Simulation summary

HfZrTiN3 (I4mm), ε_biax = +1.5% in the (100) plane by GGA-PBE -> electronic DOS in a window of about ±0.2 eV centered on the Fermi energy 0.350 states/eV per atom
CuGaO2 (I4mm), at 16 GPa by r²SCAN+D3(BJ)-ATM (remark: doubtful: the average over energy may be far from the value at the Fermi level itself, and can even change the other way) -> electronic DOS in a window of about ±0.2 eV centered on the Fermi energy 0.238 states/eV per atom
WOS (Cmmm) by GGA-PBEsol -> electronic DOS in a window of about ±0.2 eV centered on the Fermi energy 0.372 states/eV per atom
TiTa2Si6 (C222), uniaxial strain ∥ [010]: -3%, transverse dimensions constant by DFT-LDA -> electronic DOS in a window of about ±0.2 eV centered on the Fermi energy 0.218 states/eV per atom, strain energy 16.85 meV/atom, applied uniaxial stress (σ > 0 for tension) -13.68 GPa
ReMnAl2Pb2 (P-4m2) by rSCAN -> electronic DOS in a window of about ±0.2 eV centered on the Fermi energy 0.291 states/eV per atom, spin polarisation in the vicinity of the Fermi level -24.50 %, highest spin magnetic moment among all atomic sites 3.293 μ_B
WMoO5 (Amm2) by DFT-LDA -> electronic DOS in a window of about ±0.2 eV centered on the Fermi energy 0.278 states/eV per atom
Ti5W3 (Im-3m) by AM05 -> electronic DOS in a window of about ±0.2 eV centered on the Fermi energy 1.678 states/eV per atom
ScNbS2Se2 (P3m1) by r²SCAN+rVV10 -> electronic DOS in a window of about ±0.2 eV centered on the Fermi energy 0.895 states/eV per atom
Pd2GeSi (Pmc21), +1.5% shear strain between [001] and [010] by GGA-PBEsol -> electronic DOS in a window of about ±0.2 eV centered on the Fermi energy 0.255 states/eV per atom
HfZr3Si4 (Pm) by r2SCAN meta-GGA -> electronic DOS in a window of about ±0.2 eV centered on the Fermi energy 0.220 states/eV per atom
TaNbSe5 (I4mm) by DFT-LDA -> electronic DOS in a window of about ±0.2 eV centered on the Fermi energy 0.532 states/eV per atom
Ti4VCN4 (R3m) by AM05 -> electronic DOS in a window of about ±0.2 eV centered on the Fermi energy 0.457 states/eV per atom